Computed values

1. Li5Ag3Mg4Ge4Te16 (space group P-4): DFT-HSE06 theoretical minimum vertical gap between the valence and conduction bands 1.61 eV
2. SrAl2O(BO3)2 (space group R32): DFT-HSE06 theoretical minimum vertical gap between the valence and conduction bands 6.42 eV